{"compound": "ordered HgSe₀.₇₅S₀.₂₅", "space_group": "Amm2", "system": "-3% uniaxial strain along [010]", "method": "AM05", "calculated band gap [eV]": 0.00}
{"compound": "AgAl2S3I", "space_group": "Cm", "system": "on the lattice of AgGa2S3I", "method": "r2SCAN+SOC", "calculated band gap [eV]": 2.33}
{"compound": "LaAu₂Zn₂", "space_group": "I4/mmm", "system": "+1.5% uniaxial strain along [001]", "method": "DFT-r2SCAN", "density of states within about 0.2 eV of the Fermi energy [states/eV per atom]": 0.560}
{"compound": "CsPbBr₃", "space_group": "R3̄c", "system": "-1.5% biaxial strain in the (0001) plane", "method": "DFT-HSE06", "out-of-plane strain ε⊥ for the (0001) orientation [%]": 2.146}
{"compound": "YSc₂InN₄", "space_group": "I4/mmm", "method": "TASK", "me* [mₑ]": 0.39}
{"compound": "B₃AlP₃As", "space_group": "Amm2", "system": "at 1.5 GPa", "method": "DFT-r2SCAN", "longest As bond length in the first coordination shell [angstrom]": 2.260, "relative change in volume ΔV/V0 [%]": -1.152}
{"compound": "RuCoAl2", "space_group": "Fm-3m", "method": "DFT-r2SCAN", "density [g cm⁻³]": 7.206, "average nearest-neighbor distance [angstrom]": 2.521, "lattice parameter a [angstrom]": 5.821, "average Co-site bond length (8 nearest neighbors) [angstrom]": 2.521}
{"compound": "PdAlO₂", "space_group": "R3̄m", "method": "DFT-PBEsol", "formation energy per atom [eV/atom]": -2.06}
{"compound": "Ti₂AgZnGa₂", "space_group": "P6̄m2", "system": "at 12 GPa", "method": "DFT-HSE06", "calculated band gap [eV]": 0.00}
{"compound": "MnV₃P₂", "space_group": "I4mm", "method": "LAK", "density of states within about 0.2 eV of the Fermi energy [states/eV per atom]": 0.626, "electron spin polarization in an energy window around EF [%]": 5.59, "maximum local spin moment [Bohr magnetons]": 3.550}
{"compound": "Hg3Mg4Se7", "space_group": "R3", "method": "DFT-PBEsol", "directionally averaged hole effective mass (harmonic mean) [mₑ]": 0.276, "G_Hill [GPa]": 14.42, "Young's modulus (Voigt–Reuss–Hill average) [GPa]": 39.36, "C11 [GPa]": 72.42, "C12 [GPa]": 38.78, "C13 [GPa]": 34.53}
{"compound": "Zr₂CuAl", "space_group": "Pmmm", "method": "DFT-HSE06", "remark": "doubtful: it includes the strain energy of another functional's geometry", "formation energy per atom [eV/atom]": -0.26}
{"compound": "CsNaSeF₆", "space_group": "P312", "system": "-1% biaxial strain in the (0001) plane", "method": "DFT-r2SCAN", "lattice parameter a [angstrom]": 5.707, "lattice parameter c [angstrom]": 6.393, "density [g cm⁻³]": 3.213, "average nearest-neighbor distance [angstrom]": 2.102, "d_min(Cs–first shell) [angstrom]": 3.000, "longest Cs bond length in the first coordination shell [angstrom]": 3.000}
{"compound": "Cs₂ZnSnCl₆", "space_group": "Fm3̄m", "method": "DFT-PBEsol", "me* [mₑ]": 0.31}
{"compound": "Ni3Zn2Al", "space_group": "Cmmm", "method": "DFT-HSE06", "volume per atom [Å³ per atom]": 11.8}
{"compound": "InGeCrF₆", "space_group": "P3", "method": "rVV10", "remark": "without LO-TO splitting", "highest-frequency Γ mode without LO–TO splitting [cm⁻¹]": 533}
{"compound": "Cu₂CdSiSeSTe₂", "space_group": "P1", "method": "DFT-PBEsol", "directionally averaged hole effective mass (harmonic mean) [mₑ]": 0.176, "G_Hill [GPa]": 25.07, "Young's modulus (Voigt–Reuss–Hill average) [GPa]": 66.66, "maximum phonon frequency at Γ (simulation cell) [cm⁻¹]": 437.6, "ΔH_mix relative to Cu₂CdSiS₂Te₂ (C2) and Cu₂CdSiSe₂Te₂ (C2) [meV atom⁻¹]": 0.289, "Poisson's ratio (Voigt–Reuss–Hill average)": 0.330}
{"compound": "Mg₄SO₃", "space_group": "Amm2", "method": "DFT-HSE06", "formation energy per atom [eV/atom]": -2.28}
{"compound": "Pt3Pd3Ag3CdIn2", "space_group": "Cmm2", "method": "DFT-HSE06", "calculated band gap [eV]": 0.00}
{"compound": "Ga2B4As3Sb3", "space_group": "P3m1", "method": "DFT-r2SCAN", "remark": "without LO-TO splitting", "highest-frequency Γ mode without LO–TO splitting [cm⁻¹]": 657}
{"compound": "chalcopyrite-type ZnSnSb₂", "system": "-2% uniaxial strain along [110]", "method": "DFT-PBEsol", "lowest q = 0 optical phonon frequency ν_opt (minus sign if imaginary) [cm⁻¹]": 42.19}
{"compound": "Ru₂Co₃Ag", "space_group": "P4/mmm", "method": "DFT-HSE06", "remark": "doubtful: it relaxed to a cell whose proportions differ from the given one's by over 8%", "C13 [GPa]": 125.6, "C33 [GPa]": 190.1, "C44 [GPa]": 69.13, "maximum local spin moment [Bohr magnetons]": 2.277, "Poisson's ratio (Voigt–Reuss–Hill average)": 0.320, "polycrystalline longitudinal sound velocity [km s⁻¹]": 4.919}
{"compound": "NaAlSiSe4", "space_group": "I-4", "method": "DFT-PBEsol", "static dielectric constant": 8.7}
{"compound": "B5Bi2As2Sb", "space_group": "R3m", "system": "+2% biaxial strain in the (0001) plane", "method": "DFT-r2SCAN", "E_strained − E_unstrained [meV atom⁻¹]": 10.70, "average in-plane normal stress (+ tensile, − compressive) [GPa]": 4.758}